Simulation summary

With OFR2, we obtain for Ge2Bi2S2Te3 [R3m] a hole conductivity effective mass (directional harmonic mean) of 0.444 m_0.
Calculations on half-Heusler PtMgSb with PET-OMAD-S (machine-learned potential) yield a VRH shear modulus G of 34.69 GPa, a polycrystalline Young's modulus (Hill) of 92.80 GPa, a C11 of 134.5 GPa, a C12 of 75.61 GPa, a C44 of 38.72 GPa and a ν_VRH of 0.338.
Calculations on tetragonal BaSe3 [P-421m] (ε = +3.6% along [100], all other strain components zero) with DFT-PBEsol yield a strain energy per atom of 5.842 meV atom⁻¹ and a tension-positive uniaxial stress of 1.854 GPa.
With DFT-PBEsol, we obtain for Sr2Ag2PAs [P-6m2] (at 3 GPa) a softest optical mode frequency at q = 0 (negative if unstable) of 54.61 cm^-1.